First-principles data

Crystal  Space group  System  Method  Result
Sr3Pd2O5  #71  H(i)  r²SCAN, against HSE06's band edges  formation energy of interstitial H⁺ at the valence-band top -0.95 eV
BeWN2  #186  H(i)  r²SCAN, against HSE06's band edges  formation energy of interstitial H⁺ at the valence-band top 1.91 eV
Cd5Te4Se  #156  H(i)  r²SCAN+rVV10, against HSE06's band edges  formation energy of interstitial H⁺ at the valence-band top 0.91 eV
CsZnIn2As3  #131  H(i)  r²SCAN+rVV10, against HSE06's band edges  formation energy of interstitial H⁺ at the valence-band top 1.18 eV
OsGa2  #70  H(i)  r²SCAN+rVV10, against HSE06's band edges  formation energy of interstitial H⁺ at the valence-band top 1.35 eV
CaTb2S4  #122  H(i)  the study of a defect (r²SCAN, against HSE06's band edges)  formation energy of interstitial H⁺ at the valence-band top 0.22 eV; defect's formation energy in mid-gap, under the growth that favours it 1.75 eV
In4Sb3As  #215  H(i)  r²SCAN+rVV10, against HSE06's band edges  formation energy of interstitial H⁺ at the valence-band top 1.29 eV
AgHg2InTe4  #121  H(i)  r²SCAN, against HSE06's band edges  formation energy of interstitial H⁺ at the valence-band top 1.01 eV
Ca3BiI3  #11  H(i)  the study of a defect (r²SCAN+rVV10, against HSE06's band edges)  formation energy of interstitial H⁺ at the valence-band top 1.09 eV
AlTaN2  #194  H(i)  r²SCAN, against HSE06's band edges  formation energy of interstitial H⁺ at the valence-band top 1.49 eV
K2Au2TiTe4  P42/mcm  interstitial H  r²SCAN+rVV10, against HSE06's band edges  formation energy of interstitial H⁺ at the valence-band top 1.53 eV
Cu2BeGeSe4  #82  H(i)  r²SCAN+rVV10, against HSE06's band edges  formation energy of interstitial H⁺ at the valence-band top 1.26 eV
SrAg2SiSe4  #23  H(i)  r²SCAN+rVV10, against HSE06's band edges  formation energy of interstitial H⁺ at the valence-band top 2.05 eV
Be31ZnC16  #217  H(i)  r²SCAN, against HSE06's band edges  formation energy of interstitial H⁺ at the valence-band top 1.95 eV
HoZnPO  #186  H(i)  the study of a defect (r²SCAN, against HSE06's band edges)  formation energy of interstitial H⁺ at the valence-band top 1.35 eV; defect's formation energy in mid-gap, under the growth that favours it 0.56 eV
Mg5Sn2Se3I8  #164  H(i)  r²SCAN+rVV10, against HSE06's band edges  formation energy of interstitial H⁺ at the valence-band top 1.42 eV
BeCN2  #36  H(i)  r²SCAN, against HSE06's band edges  formation energy of interstitial H⁺ at the valence-band top -0.45 eV
Ba5Nb2O9(O2)  #15  H(i)  r²SCAN, against HSE06's band edges  formation energy of interstitial H⁺ at the valence-band top -1.29 eV
ScWN3  #161  H(i)  r²SCAN, against HSE06's band edges  formation energy of interstitial H⁺ at the valence-band top -1.12 eV
DyZnAsO  R-3m  interstitial H  r²SCAN, against HSE06's band edges  formation energy of interstitial H⁺ at the valence-band top 1.79 eV
Li3Nb2WO6  #2  H(i)  r²SCAN, against HSE06's band edges  formation energy of interstitial H⁺ at the valence-band top 2.31 eV
BaAg2SiTe4  #23  H(i)  r²SCAN+rVV10, against HSE06's band edges  formation energy of interstitial H⁺ at the valence-band top 1.84 eV
Nb3TeBrCl6  #156  H(i)  the study of a defect (r²SCAN+rVV10, against HSE06's band edges)  formation energy of interstitial H⁺ at the valence-band top 0.78 eV; defect's formation energy in mid-gap, under the growth that favours it 1.40 eV
AlNbTe2I5  #12  H(i)  r²SCAN+rVV10, against HSE06's band edges  formation energy of interstitial H⁺ at the valence-band top 1.17 eV
Cd3Sn2TeI6Br2  #164  H(i)  r²SCAN+rVV10, against HSE06's band edges  formation energy of interstitial H⁺ at the valence-band top 1.88 eV
Li13InNb14O28  #147  H(i)  r²SCAN, against HSE06's band edges  formation energy of interstitial H⁺ at the valence-band top 2.02 eV
Ba6Si2O  #14  H(i)  r²SCAN, against HSE06's band edges  formation energy of interstitial H⁺ at the valence-band top -0.61 eV
CaAg2SiSe4  I222  interstitial H  r²SCAN+rVV10, against HSE06's band edges  formation energy of interstitial H⁺ at the valence-band top 1.80 eV
OsAs4  #14  H(i)  r²SCAN+rVV10, against HSE06's band edges  formation energy of interstitial H⁺ at the valence-band top 0.88 eV